First-principles data

When (Ta, N) co-substituted perovskite SrTiO3 (1 Ta on Ti sites and 1 N on O sites per 8 formula units) (lowest-energy configuration found, zero stress, space group P1, pseudocubic axes with a ≤ b ≤ c) is calculated with PBEsol on r2SCAN+rVV10 geometries (remark: this method missed its lab check), the a-axis high-frequency permittivity ε_∞ is 6.19, the ion-clamped dielectric constant along b is 6.17 and the ε_∞ (E ∥ c) is 6.46.
When the reaction Ru(hfac)2* + O* → Ru(hfac)* + CF3C(O)2CHC(CF3)O* on Ru(0001) (hfac: hexafluoroacetylacetonate) is calculated with optB88-vdW//rev-vdW-DF2 (remark: this method puts whole depositions too far uphill), the energy change of the surface reaction, each species adsorbed on its own is 1.62 eV.
When the C–H activation step 1,3-CHD(ad) → c-CH2CHCHCHCHCH(ad) + H(ad) on cobalt (0001) (chd: 1,3-cyclohexadiene) is calculated with harmonic transition-state theory on rev-vdW-DF2 (remark: this method missed its lab check on barriers), the log₁₀ of the forward rate constant k_f (s⁻¹) at 200 °C is 12.6, the log₁₀ of the forward rate constant k_f (s⁻¹) at 300 °C is 12.7, the log₁₀ of the forward rate constant k_f (s⁻¹) at 400 °C is 12.7, the log10 of the reverse rate constant in s⁻¹ at 300 °C, per site at unit coverages is 7.2 and the log₁₀ of the surface reaction probability per collision from the gas phase at 300 °C is 0.0.
When an O atom (neighbours Zn at 1.99 Å (which has 4 O), In at 2.16 Å (6 O), In at 2.19 Å (5 O), Ga at 2.21 Å (5 O); 3.92 Å from the defect) at an O vacancy holding one H (charge 0; as H on metal; the missing O was bonded to 3 In and 1 Zn; nearest metals In at 1.8 Å, Zn at 2.1 Å, In at 2.2 Å, In at 2.4 Å and Ga at 3.3 Å) in amorphous indium gallium zinc oxide with an atomic ratio of In:Ga:Zn = 2:1:1 is calculated with HSE06 on r2SCAN geometries (remark: a learned potential made the glass; it may ionize in a larger cell; this form is never the stable one in HSE06), the s contribution to the local spin moment in the PAW sphere is 0.009 electrons and the p component of the local spin magnetization in the PAW sphere is 0.079 electrons.
We ran HSE06 on r2SCAN geometries on a Ga atom (bonded to 5 O; 3.52 Å from the defect) at an O vacancy holding two H (charge 0; as two H on metals; the missing O was bonded to 1 Ga and 2 Zn; nearest metals Zn at 1.7 Å, Ga at 2.2 Å, Zn at 2.6 Å, Zn at 3.3 Å and Ga at 3.7 Å) in low-density a-InGaZnO4 (ρ = 5.53 g/cm³) (remark: such values missed their lab check; a learned potential made the glass; includes a lasting rearrangement of the glass) and found that its ⁷¹Ga QCC (C_Q) is 16.5 MHz.
When the ligand transfer F* + HCl → Cl* + HF, which hands Cl to the added Al atom (originally bonded to 5 F) on α-AlF3(01-12) with one added AlF3 unit (1.92 nm² cell) is calculated with r2SCAN+rVV10 (remark: not checked against measurements), the adsorption energy of the unreacted molecule (negative = exothermic) is -1.08 eV, the ΔE (separated reactants → separated products) is 0.31 eV, the E(adsorbed products) − E(separated reactants) is 0.06 eV and the E_des of the gaseous product is 0.26 eV.
We ran transition-state theory on HSE06-D3(BJ)//r2SCAN+rVV10 on the reaction C4H10O3P* + H2 → BuPO3H2 + H* at a full inhibitor layer of butylphosphonic acid (bound by BuPO3H2 + OH* → PC4H10O3* + H2O; 3.3 per nm²) on a-HfO2 with an OH site density of 6.7 sites/nm² (supercell area 1.19 nm², p_gas = 10 Pa) (remark: r2SCAN+rVV10 missed its lab check on layers' densities and losses; one patch of a glass that a learned potential made; the loss may only thin the layer) and found that its log10 of net reaction events per site per second at 150 °C, disregarding competing reactions is -34.2, its log10 of net reaction events per site per second at 250 °C, disregarding competing reactions is -25.6, its log10 of net reaction events per site per second at 350 °C, disregarding competing reactions is -19.8 and its log10 of net reaction events per site per second at 450 °C, disregarding competing reactions is -15.7.
We ran B3LYP-D4/C-PCM on the first transition state in the aqueous cleavage of the Si-C bond of Si(OH)2F-CH2SiH3 (a cluster model of SiC or SiCO) by HF2⁻ (3 further explicit waters, etchant at 1 mol/L, associative path; at this point: Si-F forms and H transfer) and found that its r(Si–C_leaving) is 1.849 angstrom, its unsigned wavenumber of the imaginary mode is 140 cm⁻¹, its length of the partially formed Si-F bond is 2.449 angstrom and its angle between the incoming and leaving groups at the reaction center is 83 degrees.
We ran HSE06 on the Zr_Zn defect in wurtzite zinc oxide (lowest formation energy configuration for each q) (remark: not checked against measurements) and found that its hydrostatic strain-induced shift in formation energy for charge state q = +2 at ΔV/V = -1.5%, with E_F at the valence band maximum is 168 meV, its hydrostatic strain-induced shift in formation energy for charge state q = +2 at ΔV/V = +1.5%, with E_F at the valence band maximum is -166 meV, its ΔE_form (-2% biaxial strain, (001) plane, q = +2, E_F at VBM) is 359 meV, its ΔE_form (+2% biaxial strain, (001) plane, q = +2, E_F at VBM) is -426 meV, its formation energy relative to the unstrained crystal at -1% strain under [100] uniaxial stress, charge +2, Fermi energy at the valence band edge is 87 meV and its formation energy relative to the unstrained crystal at +1% strain under [100] uniaxial stress, charge +2, Fermi energy at the valence band edge is -24 meV.
We ran HSE06-D3//r2SCAN+rVV10 on iPrOH adsorbed on diamond(100)-(2×1), with one H on each dimer atom (coverage 0.99 × 10¹⁴ cm⁻², molecular state) (remark: not checked against measurements) and found that its adsorption energy, defined as E(adsorbate/surface) − E(surface) − E(free adsorbate) is -0.30 eV.
When K single atom on defective free-standing 1H-MoSe2 monolayer with one missing Mo atom is calculated with HSE06+rVV10 on r2SCAN+rVV10 geometries (remark: not checked against measurements; assumes that the spin changes freely), the activation energy for penetration of the sheet from the site where it lands is 2.23 eV.
We ran r2SCAN+rVV10 on the reaction Si-H + HBr → Si-Br + H2 of one molecule with one Si-H bond in hydrogenated amorphous silicon nitride (SiN:H) with 20% H (modelled as Si44N62H26) (at one 1.48 Å bond picked for a low product, with the attacked Si bonded to 1 H and 3 N, and the leaving H to 1 Si, with the molecule beside it, before it reacts) (remark: the glass is a bond-switching model) and found that its Bader charge on Si at the site of attack is 2.96 e, its Bader charge q(H) of the leaving atom is -0.66 e, its Bader charge q of the Br from the incoming molecule is -0.28 e and its net Bader charge on the transferring H is 0.23 e.
When gaseous CF3CH=CHCF3 (name: (E)-1,1,1,4,4,4-hexafluoro-2-butene) is calculated with B2GP-PLYP-D3(BJ)//ωB97X-D3(BJ) (remark: not checked against measurements), the anion vertical detachment energy is 1.19 eV.
We ran LDA on wurtzite GaN with Sc on 41.7% of the cation sites ((0001) film at +2% biaxial strain, one quasi-random Ga28Sc20N48 cell, single domain) (remark: the same calculation in r2SCAN+rVV10 missed its lab check) and found that its substrate-clamped piezoelectric constant d33,f in the out-of-plane direction is 21.36 pm/V.
We ran r2SCAN+rVV10 on the reaction GeH3C4H9(g) → GeH2C4H9* + H* (dissociative adsorption) at two bonded surface atoms (bare Si and bare Si) on otherwise H-covered Si(110) (1.25 nm² cell) (remark: this method missed its lab check on barriers; other bonds change too; the product isn't quite the equation's) and found that its reverse barrier is 1.06 eV.
When interstitial Cu in alpha-Al2O3 (R-3c) (in its lowest form at each charge) is calculated with r2SCAN (remark: not checked against measurements), the algebraically smallest eigenvalue of P_ij, the elastic dipole tensor, in the +1 charge state with E_F at the valence-band edge (positive if the crystal expands) is 11.5 eV, the elastic dipole P_mid (intermediate eigenvalue, positive for outward expansion of the crystal), charge +1, E_F = VBM is 11.5 eV and the maximum eigenvalue of the elastic dipole tensor P_ij for q = +1 and E_F = E_VBM (positive = expansive) is 28.4 eV.
When the EI fragmentation InCl(NH2)2 + e⁻ → [NH2]⁺ + InCl(NH2) + 2e⁻ (gas phase) is calculated with B2GP-PLYP-D3(BJ)//ωB97X-D3(BJ) (remark: not checked against measurements), the E_th (thermochemical, 0 K) is 14.03 eV.
We ran r2SCAN-D4//ωB97X-D3(BJ) on the electron-attachment-induced cleavage of vapor-phase BHCl into neutral BH and the atomic chlorine anion (remark: not checked against measurements) and found that its E_th (thermochemical, 0 K) is 1.40 eV.
When substitutional O at the Ni site 0.3 Å below the Ni/Si-terminated NiSi(111) surface (lattice parameters b < a < c, O moves off the lattice site on relaxation) is calculated with r2SCAN+rVV10 on rescaled rev-vdW-DF2 geometries (remark: the same calculation in rev-vdW-DF2 missed its lab check on pure metals), the substitution energy E_sub with μ_O = E(H2O) − E(H2) in the gas phase and μ_Ni from FM bulk Ni is 0.23 eV.
We ran r2SCAN+rVV10//rev-vdW-DF2 on the surface reaction CH3NC(CH2)NCH3* → CH3NC(CH2)NCH2* + H* on the Si-terminated MnP-type RhSi(011) surface (axes b < a < c) (remark: not checked against measurements) and found that its energy change of the surface reaction, each species adsorbed on its own is 0.41 eV.
When the reaction HfH3* + F* → Hf vacancy + HfH3F(g) at a top Hf atom (originally bonded to 6 F) on HfF4 surface with (100) orientation (1.52 nm^2 surface supercell) is calculated with r2SCAN+rVV10 (remark: not checked against measurements), the desorption energy of the etching product is 3.83 eV.
We ran r2SCAN+rVV10 on one niobium atom on a free-standing graphene sheet with a double-vacancy defect (at the energy maximum along the penetration reaction coordinate) and found that its distance of the atom from the monolayer mid-plane is 0.17 angstrom, its net atomic charge of Nb from Bader analysis is 1.85 e, its Hirshfeld magnetic moment of Nb is 0.88 Bohr magnetons, its total magnetic moment is 1 Bohr magnetons, its shortest niobium–carbon distance is 1.97 angstrom and its deformation energy, E_def, of the 2D sheet is 3.88 eV.
When Ta(NMe2)5 adsorbed on 4H-SiC(0001), with one H on each top Si atom (coverage 1.02 per nm², intact) is calculated with r2SCAN+rVV10, the net atoms-in-molecules (Bader) charge on the adsorbate is -0.02 e and the shift in the local vacuum level above the surface upon adsorption is -0.31 eV.
We ran r2SCAN on a Zn atom (neighbours O at 1.92, 1.98, 2.03 and 2.05 Å; nearest metal Zn at 2.85 Å; 4.3 Å from the defect) at an O vacancy (charge +1; the missing O was bonded to 2 Ga and 1 Zn; nearest metals Ga at 1.6 Å, Zn at 2.0 Å, Ga at 2.9 Å, Zn at 3.0 Å and Ga at 3.4 Å) in amorphous Ga-Zn oxide (Ga:Zn = 1:5) (remark: a learned potential made the glass; this form is never the stable one in HSE06) and found that its s contribution to the local spin moment in the PAW sphere is 0.002 electrons, its p component of the local spin magnetization in the PAW sphere is 0.002 electrons and its n_d↑ − n_d↓ in the atom's PAW sphere is 0.001 electrons.